Calculated properties

Within rSCAN, Nb3V5Pd (Imm2) (remark: doubtful: it includes the strain energy of another functional's geometry) is found to have a mixing enthalpy with respect to I4/mmm Nb8Pd and I4/mmm V8Pd of 53.64 meV/atom.
As2Hf4PSb (P-6m2) was studied in DFT-PBEsol, where its elastic stiffness coefficient c33 equals 212.6 GPa, its elastic stiffness coefficient c44 equals 125.1 GPa, its polycrystalline Poisson's ratio ν (Hill average) equals 0.279, its longitudinal sound speed in the polycrystalline material equals 4.592 km/s, its polycrystalline transverse sound velocity equals 2.543 km/s and its Debye temperature from elastic constants equals 311.9 K.
Within B3PW91, a Sb-on-Ge substitution (site 2 of 2) in ordered Sn0.25Ge0.125Si0.625 (P3m1) (1 in 6) is found to have a maximum atom-resolved spin moment of 0.043 μ_B.
Within DFT-PBEsol, the (110) face of Co3CuNb2 (Ama2) (8.5 Å film) is found to have a surface formation energy of 2.8 J m-2.
A neutral Mg vacancy in MgRhPdGa (F-43m) (32-atom cell) was studied in DFT-PBEsol, where its DOS within ~0.4 eV of E_F equals 0.313 states/eV per atom.
A (110) film of Fe4IrAl5 (about 8 Å thick, with Ga for the outermost Al) was studied in DFT (r2SCAN), where its DOS within ~0.2 eV of E_F equals 0.501 states/eV per atom, its spin polarization near E_F equals -27.00 % and its maximum atom-resolved spin moment equals 2.872 μ_B.
The (100) surface of TiTaSb (I4/mmm) (4.0 Å film) was studied in DFT (r2SCAN), where its work function equals 4.2 eV.
Within optPBE-vdW, a neutral missing Sr atom in Au4SbSr (F-43m) (24-atom cell) is found to have a DOS within ~0.4 eV of E_F of 0.424 states/eV per atom.
Within WC, a neutral Zn antisite on the Te site (next to 3 Cd and 1 Zn) in Cd3MgTe5Zn (Cm) (30-atom cell, from the pure elements) (remark: doubtful: it includes the strain energy of another functional's geometry) is found to have a formation energy E_f of 3.1 eV.
S substituting for C in Ti3AlC (R-3m) (1 in 7) was studied in SG4 (remark: doubtful: it includes the strain energy of another functional's geometry), where its substitution energy equals 0.6 eV.
A neutral Nb-on-Rh antisite in Nb2Mn3Rh (P63/mmc) (36-atom cell, from the pure elements) was studied in DFT-PBEsol, where its formation energy E_f equals 1.6 eV.
A two-dimensional structure of Hf2SSe5Ta (Cm) (1 layer) was studied in rVV10, where its DOS within ~0.2 eV of E_F equals 0.341 states/eV per atom.